| Compound | Symmetry | Functional | Result |
|---|---|---|---|
| K<sub>3</sub>NpO<sub>2</sub>F<sub>5</sub> | I4<sub>1</sub>/amd | r2SCAN+U | electrons per atom (filled shells, O 2p) 4.3; band centre from the valence band top (filled shells, O 2p) -2.48 eV; electrons per atom (filled shells, F 2p) 5.6; band centre from the valence band top (filled shells, F 2p) -2.38 eV |
| Hf<sub>3</sub>Ni<sub>7</sub>Si<sub>4</sub> | C2/m | r2SCAN | electrons per atom (filled shells, Hf 5d) 3.2; band centre from the Fermi level (filled shells, Hf 5d) -3.01 eV; electrons per atom (filled shells, Ni 3d) 8.8; band centre from the Fermi level (filled shells, Ni 3d) -2.47 eV; electrons per atom (filled shells, Si 3p) 3.2; band centre from the Fermi level (filled shells, Si 3p) -4.09 eV |
| C<sub>10</sub>H<sub>6</sub>N<sub>2</sub>S<sub>2</sub> | C2/c | r2SCAN+rVV10 | electrons per atom (filled shells, C 2p) 2.6; band centre from the valence band top (filled shells, C 2p) -5.29 eV; electrons per atom (filled shells, H 1s) 0.7; band centre from the valence band top (filled shells, H 1s) -6.20 eV; electrons per atom (filled shells, N 2p) 3.5; band centre from the valence band top (filled shells, N 2p) -3.72 eV |
| C<sub>26</sub>H<sub>28</sub>CdN<sub>4</sub>O<sub>8</sub> | P-1 | r2SCAN+rVV10 | electrons per atom (filled shells, C 2p) 2.7; band centre from the valence band top (filled shells, C 2p) -5.02 eV; electrons per atom (filled shells, O 2p) 4.7; band centre from the valence band top (filled shells, O 2p) -3.74 eV |
| Tl<sub>2</sub>BaThBr<sub>8</sub> | Pmmm | r2SCAN+rVV10 | electrons per atom (filled shells, Th 5f) 0.6; band centre from the valence band top (filled shells, Th 5f) -1.73 eV; electrons per atom (filled shells, Br 4p) 5.4; band centre from the valence band top (filled shells, Br 4p) -1.92 eV |
| CaLaMgGa | F-43m | r2SCAN | electrons per atom (filled shells, Ga 4p) 2.8; band centre from the Fermi level (filled shells, Ga 4p) -1.45 eV |
| HfIrAl2 | Cmcm | r2SCAN | electrons per atom (filled shells, Hf 5d) 2.9; band centre from the Fermi level (filled shells, Hf 5d) -2.53 eV; electrons per atom (filled shells, Ir 5d) 8.1; band centre from the Fermi level (filled shells, Ir 5d) -3.23 eV; electrons per atom (filled shells, Al 3p) 2.3; band centre from the Fermi level (filled shells, Al 3p) -3.52 eV |
| Ni<sub>7</sub>GaSi<sub>2</sub> | I4/mmm | r2SCAN | electrons per atom (filled shells, Si 3p) 3.1; band centre from the Fermi level (filled shells, Si 3p) -4.49 eV |
| Rb4BeAs2 | R-3m | r2SCAN+rVV10 | electrons per atom (filled shells, Rb 4p) 6.0; band centre from the valence band top (filled shells, Rb 4p) -11.85 eV; electrons per atom (filled shells, As 4s) 1.6; band centre from the valence band top (filled shells, As 4s) -9.10 eV; electrons per atom (filled shells, As 4p) 4.4; band centre from the valence band top (filled shells, As 4p) -0.86 eV |
| Mg<sub>4</sub>GaSn | C2/m | r2SCAN | electrons per atom (filled shells, Ga 4s) 1.7; band centre from the Fermi level (filled shells, Ga 4s) -5.94 eV; electrons per atom (filled shells, Ga 4p) 3.1; band centre from the Fermi level (filled shells, Ga 4p) -2.91 eV; electrons per atom (filled shells, Sn 5s) 1.7; band centre from the Fermi level (filled shells, Sn 5s) -7.52 eV |
| CuAlGeS<sub>4</sub> | I-4 | r2SCAN | electrons per atom (filled shells, Cu 3d) 9.8; band centre from the valence band top (filled shells, Cu 3d) -1.18 eV; electrons per atom (filled shells, Al 3p) 1.6; electrons per atom (filled shells, Ge 4s) 1.2; band centre from the valence band top (filled shells, Ge 4s) -10.34 eV; electrons per atom (filled shells, Ge 4p) 2.2 |
| C<sub>20</sub>H<sub>12</sub>Cl<sub>4</sub>N<sub>2</sub> | P2<sub>1</sub>/c | r2SCAN+rVV10 | electrons per atom (filled shells, Cl 3p) 5.0; band centre from the valence band top (filled shells, Cl 3p) -3.76 eV |
| ZnSbO<sub>2</sub>Cl | P2<sub>1</sub>/m | r2SCAN+rVV10 | electrons per atom (filled shells, O 2p) 5.1; band centre from the valence band top (filled shells, O 2p) -3.78 eV; electrons per atom (filled shells, Cl 3p) 5.6; band centre from the valence band top (filled shells, Cl 3p) -2.51 eV |
| TmAgSn | P-62m | r2SCAN | electrons per atom (filled shells, Tm 5d) 2.1; band centre from the Fermi level (filled shells, Tm 5d) -2.50 eV; electrons per atom (filled shells, Ag 4d) 9.8; band centre from the Fermi level (filled shells, Ag 4d) -5.34 eV; electrons per atom (filled shells, Sn 5s) 1.4; band centre from the Fermi level (filled shells, Sn 5s) -8.07 eV |
| CoCr<sub>3</sub>P<sub>6</sub>Te<sub>2</sub>O<sub>24</sub> | P1 | r2SCAN+U | electrons per atom (filled shells, Co 3d) 7.2; band centre from the valence band top (filled shells, Co 3d) -2.38 eV; electrons per atom (filled shells, Cr 3d) 4.0; band centre from the valence band top (filled shells, Cr 3d) -2.57 eV; electrons per atom (filled shells, P 3p) 1.0; band centre from the valence band top (filled shells, P 3p) -5.97 eV |
| LaFeP | P4/nmm | r2SCAN+rVV10 | electrons per atom (filled shells, P 3p) 3.6; band centre from the Fermi level (filled shells, P 3p) -4.28 eV |
| KLaCr2O8 | P21/c | r2SCAN | electrons per atom (filled shells, K 3p) 6.0; band centre from the valence band top (filled shells, K 3p) -10.43 eV; electrons per atom (filled shells, La 5d) 1.0; band centre from the valence band top (filled shells, La 5d) -2.79 eV; electrons per atom (filled shells, La 4f) 0.2; band centre from the valence band top (filled shells, La 4f) -1.74 eV |
| Hf<sub>6</sub>RhBi<sub>2</sub> | P-62m | r2SCAN | electrons per atom (filled shells, Bi 6p) 3.6; band centre from the Fermi level (filled shells, Bi 6p) -3.90 eV |
| Ag<sub>3</sub>GeCl<sub>2</sub>F<sub>6</sub> | C2/m | r2SCAN | electrons per atom (filled shells, Cl 3p) 5.5; band centre from the Fermi level (filled shells, Cl 3p) -2.87 eV; electrons per atom (filled shells, F 2p) 5.6; band centre from the Fermi level (filled shells, F 2p) -3.99 eV |
| SrCa<sub>3</sub>Pd<sub>2</sub> | C2/m | r2SCAN+rVV10 | electrons per atom (filled shells, Pd 4d) 9.7; band centre from the Fermi level (filled shells, Pd 4d) -2.90 eV |
| C8H18Cl3O5Pr | P-1 | r2SCAN+rVV10 | electrons per atom (filled shells, Pr 5d) 1.2; band centre from the valence band top (filled shells, Pr 5d) -2.18 eV; electrons per atom (filled shells, H 1s) 0.7; band centre from the valence band top (filled shells, H 1s) -4.90 eV; electrons per atom (filled shells, C 2p) 2.7; band centre from the valence band top (filled shells, C 2p) -5.02 eV |
| CrMn<sub>2</sub>InN | P4/mmm | r2SCAN | electrons per atom (filled shells, Cr 3d) 4.9; band centre from the Fermi level (filled shells, Cr 3d) -2.30 eV; electrons per atom (filled shells, Mn 3d) 5.6; band centre from the Fermi level (filled shells, Mn 3d) -3.16 eV; electrons per atom (filled shells, In 5s) 1.3; band centre from the Fermi level (filled shells, In 5s) -6.98 eV |
| Ba<sub>2</sub>AgAuSb<sub>2</sub> | P-6m2 | r2SCAN+rVV10 | electrons per atom (filled shells, Ba 5p) 6.0; band centre from the Fermi level (filled shells, Ba 5p) -14.08 eV; electrons per atom (filled shells, Ag 4d) 9.9; band centre from the Fermi level (filled shells, Ag 4d) -5.23 eV; electrons per atom (filled shells, Au 5d) 9.8; band centre from the Fermi level (filled shells, Au 5d) -4.94 eV |
| SrRh<sub>6</sub>Si<sub>4</sub> | P-6m2 | r2SCAN | electrons per atom (filled shells, Rh 4d) 8.4; band centre from the Fermi level (filled shells, Rh 4d) -2.85 eV; electrons per atom (filled shells, Si 3p) 2.7; band centre from the Fermi level (filled shells, Si 3p) -4.18 eV |